Calculated properties

Task: estimate the r2SCAN result for a neutral V(As) center in HfZrSbAs [P-6m2, no. 187] (32-atom simulation cell).
Answer: avg. 1NN radial relaxation around the defect (+ outward, − inward) -0.063 angstrom and largest displacement magnitude among host-lattice atoms 0.123 angstrom